| crystal | space group | case | theory | remark | result | experimental value |
|---|---|---|---|---|---|---|
| Ge2SiN4 | I-42d | - | r2SCAN meta-GGA | - | calculated minimum direct band gap 3.225 eV | - |
| ZnMnTe2 | Pmmm, orthorhombic | biaxially strained by +0.75% in the (010) plane | SevenNet-l3i5 (machine-learned potential) | - | V/N 24.0 Å³ per atom | - |
| Ni6GeSi | P4/mmm, tetragonal | biaxially strained by -1.2% in the (001) plane | DFT (PBEsol) | - | E_strain 3.223 meV per atom; average in-plane stress (σ_xx + σ_yy)/2 (tensile > 0) -4.185 GPa | - |
| tetragonal Mn2Sb | P4/nmm, tetragonal | +1.5% strain applied along the [001] axis | DFT (PBEsol) | - | near-Fermi-level density of states (DOS, window half-width ≈ 0.4 eV) 0.879 states/eV per atom; largest on-site spin moment 3.252 μB | unstrained Mn2Sb (Cu2Sb type, P4/nmm): ordered moment 2.13 μB (for Mn, site M(I)) |
| AgCu3O2 | Cmce, orthorhombic | biaxially strained by -1% in the (001) plane | DFT-LDA | - | hole effective mass m_h* harmonically averaged over directions 0.313 m_e; E_strain 0.509 meV per atom | - |
| Pt6AgIn | P4/mmm, tetragonal | - | DFT (PBEsol) | - | V/N 15.6 Å³ per atom | - |
| In3Ga2AlN6 | Cm, monoclinic | - | PBEsol+D3(BJ) | - | hole effective mass m_h* harmonically averaged over directions 0.244 m_e | - |
| Hf2Ir3Pt3B2 | P4mm | - | DFT (PBEsol) | doubtful: it includes the strain energy of another functional's geometry | ΔE_f -0.61 eV atom⁻¹ | - |